Computed values

monoclinic NaLiMgCl4 [P2/m] / PBEsol+D3(BJ) / conduction-band effective mass: 0.41 m_e
tetragonal BiNbO4 [I41/a] / GGA-PBEsol / conduction-band effective mass: 0.97 m_e